| Crystal | Case | Functional | Remark | Result |
|---|---|---|---|---|
| gaseous Ru(acac)2(CO) | name: bis(acetylacetonato)(carbonyl)ruthenium | binary-encounter-Bethe (BEB) theory on G0W0 levels//ωB97X-D3(BJ) | not checked against measurements | total electron-impact ionization cross section at 8 eV 0.0821 Å²; total electron-impact ionization cross section at 10 eV 1.12 Å²; total electron-impact ionization cross section at 12 eV 2.87 Å²; total electron-impact ionization cross section at 15 eV 6.45 Å²; total electron-impact ionization cross section at 20 eV 15.1 Å²; total electron-impact ionization cross section at 30 eV 27.9 Å² |
| gaseous Mg(OMe) | name: methoxomagnesium | binary-encounter-Bethe (BEB) theory on G0W0 levels//ωB97X-D3(BJ) | not checked against measurements | total electron-impact ionization cross section at 8 eV 0.0957 Å²; total electron-impact ionization cross section at 10 eV 0.711 Å²; total electron-impact ionization cross section at 12 eV 1.58 Å²; total electron-impact ionization cross section at 15 eV 2.69 Å²; total electron-impact ionization cross section at 20 eV 4.58 Å²; total electron-impact ionization cross section at 30 eV 6.83 Å² |
| gaseous Se(NMe2) | name: (dimethylamido)selenium | binary-encounter-Bethe (BEB) theory on Hartree-Fock orbitals with an ωB97M-V threshold | not checked against measurements | total electron-impact ionization cross section at 8 eV 0.0228 Å² |
| gaseous Fe(C4H6)(CO)2 | name: (butadiene)dicarbonyliron | binary-encounter-Bethe (BEB) theory on G0W0 levels//ωB97X-D3(BJ) | not checked against measurements; a ground state's spin is unsure | total electron-impact ionization cross section at 8 eV 0.0786 Å²; total electron-impact ionization cross section at 10 eV 0.701 Å²; total electron-impact ionization cross section at 12 eV 1.54 Å²; total electron-impact ionization cross section at 15 eV 3.17 Å²; total electron-impact ionization cross section at 20 eV 7.03 Å²; total electron-impact ionization cross section at 30 eV 13.3 Å² |
| gaseous Nb(NtBu)F | name: (tert-butylimido)fluoroniobium | binary-encounter-Bethe (BEB) theory on G0W0 levels//ωB97X-D3(BJ) | not checked against measurements | total electron-impact ionization cross section at 8 eV 0.188 Å²; total electron-impact ionization cross section at 10 eV 0.836 Å²; total electron-impact ionization cross section at 12 eV 1.80 Å²; total electron-impact ionization cross section at 15 eV 4.01 Å²; total electron-impact ionization cross section at 20 eV 8.61 Å²; total electron-impact ionization cross section at 30 eV 14.8 Å² |
| gaseous Zr(OEt)2 | name: diethoxozirconium | binary-encounter-Bethe (BEB) theory on G0W0 levels//ωB97X-D3(BJ) | not checked against measurements; a ground state's spin is unsure; spin-contaminated | total electron-impact ionization cross section at 8 eV 1.26 Å²; total electron-impact ionization cross section at 10 eV 2.28 Å²; total electron-impact ionization cross section at 12 eV 3.43 Å²; total electron-impact ionization cross section at 15 eV 5.62 Å²; total electron-impact ionization cross section at 20 eV 9.98 Å²; total electron-impact ionization cross section at 30 eV 16.0 Å² |
| gaseous TeMe(NEt2) | name: (diethylamido)(methyl)tellurium | binary-encounter-Bethe (BEB) theory on Hartree-Fock orbitals with an ωB97M-V threshold | not checked against measurements | total electron-impact ionization cross section at 8 eV 0.111 Å²; total electron-impact ionization cross section at 10 eV 0.927 Å²; total electron-impact ionization cross section at 12 eV 2.01 Å²; total electron-impact ionization cross section at 15 eV 4.08 Å²; total electron-impact ionization cross section at 20 eV 8.61 Å²; total electron-impact ionization cross section at 30 eV 15.1 Å² |
| gaseous HfCl(NH2) | name: amidochlorohafnium | binary-encounter-Bethe (BEB) theory on G0W0 levels//ωB97X-D3(BJ) | not checked against measurements; the spin-orbit correction may lower a closed shell slightly too much | total electron-impact ionization cross section at 8 eV 0.404 Å²; total electron-impact ionization cross section at 10 eV 1.25 Å²; total electron-impact ionization cross section at 12 eV 2.12 Å²; total electron-impact ionization cross section at 15 eV 4.06 Å²; total electron-impact ionization cross section at 20 eV 6.79 Å²; total electron-impact ionization cross section at 30 eV 9.92 Å² |